DFT results

rock-salt magnesium oxide, Fe replacing Mg, charge +2, spin 2, about D4h symmetry, nucleus: Mg with 6 O at 2.06 to 2.14 Å, 3.01 Å from the atom with the most spin, mean of 4 alike by PBEsol on HSE06 geometries (remark: the isotropic part lacks core polarization) → isotropic ²⁵Mg hyperfine coupling a -0.41 MHz, axial ²⁵Mg hyperfine coupling b (A∥ = a + 2b) -0.20 MHz